Formula  Space group  Case  Theory  Result
Mn2RhAuN  P4/mmm  -  r²SCAN  ωp 3.43 eV; Fermi velocity vF (rms) 3.78 ×10⁵ m/s; resistivity–mean free path product (ρλ) 17.9 ×10⁻¹⁶ Ω m²; minimum unscreened plasma frequency 2.78 eV; largest principal value of ωp 4.46 eV; ρλ along the most favorable axis 12.0 ×10⁻¹⁶ Ω m²
triclinic C22H30MgO10  P-1  -  r2SCAN+rVV10  Bader partial charge averaged over Mg sites 1.78 e; Bader partial charge averaged over H sites 0.12 e; Bader partial charge averaged over C sites 0.33 e; Bader partial charge averaged over O sites -1.26 e
tetragonal Ca3ScZn4  P4/mmm  -  r²SCAN  reflectivity at 450 nm 51 %; reflectivity at 550 nm 48 %; reflectivity at 633 nm 49 %; reflectivity at 650 nm 52 %
TiV4Cr  P4/mmm  -  r²SCAN  ωp 3.66 eV; Fermi velocity vF (rms) 2.70 ×10⁵ m/s; resistivity–mean free path product (ρλ) 11.1 ×10⁻¹⁶ Ω m²; minimum unscreened plasma frequency 2.66 eV; largest principal value of ωp 4.08 eV; ρλ along the most favorable axis 9.12 ×10⁻¹⁶ Ω m²
trigonal Y2SiBr2  P-3m1  -  HSE06  theoretical electronic band gap 0.35 eV
monoclinic LiGaW2O8  P2/c  -  r²SCAN  CBM effective mass 4.30 mₑ
antiperovskite Pr3InN  Pm-3m  -  r2SCAN+rVV10  average QTAIM atomic volume of Pr 23.7 Å³; average QTAIM atomic volume of In 43.3 Å³; average QTAIM atomic volume of N 15.2 Å³
cubic Gd3InN  Pm-3m  155Gd Mössbauer spectrum  r²SCAN  isomer shift δ at the Gd site referred to a source embedded in SmPd3 0.38 mm/s; quadrupole coupling eQV_zz at the Gd site -13.23 mm/s; Gd-site Vzz -30.1 ×10²¹ V/m²; ηQ(Gd) 0.00
tetragonal VZnGa  P4/nmm  -  r²SCAN  Ga 4p orbital occupancy per atom 2.8; DOS-weighted average of E − EF over occupied Ga 4p states -3.51 eV
cubic ordered Mg0.5Zn0.5InF3  Fm-3m  -  r2SCAN shifted to the HSE06 gap  direct-transition absorption onset at α = 10 × 10⁴ cm⁻¹ 3.98 eV; linear absorption coefficient (direct transitions, 589 nm) 0.00 per μm; ideal PCE at 0.5 μm absorber thickness (direct transitions only) 0.1 %
tetragonal Ti3CrIr2  P4/mmm  -  r²SCAN  ratio of absorption cross-section to particle volume for a small sphere suspended in water at wavelengths of 400 to 700 nm 9.6 μm²/μm³; ratio of absorption cross-section to particle volume for a small sphere suspended in water at wavelengths of 700 to 1350 nm 3.7 μm²/μm³
cubic MgTiAu2  Fm-3m  -  r²SCAN  average QTAIM atomic volume of Mg 5.5 Å³; average QTAIM atomic volume of Ti 10.6 Å³; average QTAIM atomic volume of Au 26.2 Å³
C13H13F2IN2  P-1  -  r2SCAN+rVV10  electron effective mass at 2° from [01−1] 1.7 mₑ; electron effective mass at 9° from [011] 25 mₑ
monoclinic Zr5TaRh6  C2/m  -  r²SCAN  ωp 3.56 eV; Fermi velocity vF (rms) 4.36 ×10⁵ m/s; resistivity–mean free path product (ρλ) 17.9 ×10⁻¹⁶ Ω m²; minimum unscreened plasma frequency 2.26 eV; largest principal value of ωp 4.57 eV; ρλ along the most favorable axis 11.0 ×10⁻¹⁶ Ω m²
tetragonal VMoRu  P4/nmm  -  r²SCAN  3d-projected local density of states at the Fermi level per eV per vanadium atom 0.64; 4d-projected local density of states at the Fermi level per eV per molybdenum atom 0.32; 4d-projected local density of states at the Fermi level per eV per ruthenium atom 0.77
Zn2TiF8  C2/m  -  r²SCAN  effective hole mass along a direction tilted 5° from the normal to the a–b plane 1.6 mₑ; hole effective mass at 5° from the a axis 4.6 mₑ